DFT results

Q: What does r²SCAN+rVV10 give for the Zr(0001)/SrBi2Ta2O9(110) interface?
A: The minimum atom–atom distance between film and substrate is 2.04 Å and the interface dipole is 0.63 eV.

Q: What does r²SCAN with HSE06 band edges give for ErPt2 on O-terminated diamond(001) (remark: this method failed its lab check; 4f levels left out)?
A: The Schottky barrier height for electrons is 4.21 eV and the Schottky barrier height for holes is 1.09 eV.